First-principles data

Calculations on InIrF6 in Fm-3m with DFT-r2SCAN yield a bulk elastic modulus of 111 GPa. Calculations on NbW2B6 in P6/mmm with DFT-r2SCAN yield a bulk elastic modulus of 316 GPa. With DFT-r2SCAN, we obtain for Rh1 Si1 Y1 in Pnma a bulk elastic modulus of 131 GPa. Calculations on Co2 O5 Pt1 in C2/c with DFT-r2SCAN yield a bulk elastic modulus of 227 GPa. With DFT-r2SCAN, we obtain for Au1 Gd1 in Pmma a bulk elastic modulus of 86 GPa. With DFT-PBE, we obtain for Mg1 Pt2 Tm1 in Fm-3m a bulk elastic modulus of 114 GPa. With DFT-r2SCAN, we obtain for Ga4 Lu1 Yb1 in Pmma a bulk elastic modulus of 62 GPa. Calculations on Tl2SeO3 in Cm with r2SCAN+rVV10 yield a bulk elastic modulus of 24 GPa. Calculations on Tl2Ba2Se3 in R-3m with r2SCAN+rVV10 yield a bulk elastic modulus of 31 GPa. Calculations on Cl1 Nb1 O2 in Pnma with r2SCAN+rVV10 yield a bulk elastic modulus of 36 GPa. With r2SCAN+rVV10, we obtain for Cl1 Tl1 in I4_1/amd a bulk elastic modulus of 23 GPa. Experiment gives Cl1 Tl1 (Pm-3m) a bulk modulus of 23.6 GPa. Calculations on B1 Co1 in I4_1/amd with DFT-PBE yield a bulk elastic modulus of 298 GPa. With DFT-r2SCAN, we obtain for B4 Lu1 Mn1 in Cmmm a bulk elastic modulus of 207 GPa. With DFT-r2SCAN, we obtain for H1 Mn2 O4 in Pmc2_1 a bulk elastic modulus of 115 GPa. With DFT-r2SCAN, we obtain for Ga1 H6 Na3 in Cc a bulk elastic modulus of 16 GPa. Calculations on As2 Cd1 Mg2 in Cm with r2SCAN+rVV10 yield a bulk elastic modulus of 61 GPa. With r2SCAN+rVV10, we obtain for Cl2 Ho1 O2 Sc1 in Pmmn a bulk elastic modulus of 44 GPa. Calculations on A15 Nb3Pt in Pm-3n with DFT-r2SCAN yield a bulk elastic modulus of 216 GPa. Calculations on B12 Ca3 Si2 in Cmmm with DFT-r2SCAN yield a bulk elastic modulus of 134 GPa. Calculations on O3 Rb1 V1 in Pbcm with DFT-r2SCAN yield a bulk elastic modulus of 29 GPa. Experiment gives O3 Rb1 V1 (Pbcm) a bulk modulus of 42.9 GPa (single crystal, isothermal, linear P-V fit, single-crystal XRD). With DFT-PBE, we obtain for B2 Co5 Ti3 in P4/mbm a bulk elastic modulus of 223 GPa. With DFT-r2SCAN, we obtain for MgIr in Pm-3m a bulk elastic modulus of 159 GPa. With DFT-r2SCAN, we obtain for PrB2C2 in P4/mbm a bulk elastic modulus of 174 GPa. With DFT-r2SCAN, we obtain for GdMn2B6 in Immm a bulk elastic modulus of 203 GPa. Calculations on B1 Be1 Ni1 Tm1 in P2_12_12_1 with DFT-PBE yield a bulk elastic modulus of 128 GPa. With DFT-r2SCAN, we obtain for Co1 Pd2 Rh1 Sn4 in Pm a bulk elastic modulus of 113 GPa. With DFT-r2SCAN, we obtain for LiLa(CN2)2 in P21/m a bulk elastic modulus of 82 GPa. With DFT-r2SCAN, we obtain for Cu1 Sn1 Tb1 in P6_3mc a bulk elastic modulus of 85 GPa. With DFT-r2SCAN, we obtain for Sn1 Tc1 Ti2 in Fm-3m a bulk elastic modulus of 160 GPa. Calculations on F7 Na3 Te1 in Cm with r2SCAN+rVV10 yield a bulk elastic modulus of 40 GPa. With r2SCAN+rVV10, we obtain for Br4 Pb1 Tl2 in Pbam a bulk elastic modulus of 21 GPa. Calculations on Al1 Co1 Ga2 Ru2 in P4/mmm with DFT-r2SCAN yield a bulk elastic modulus of 199 GPa.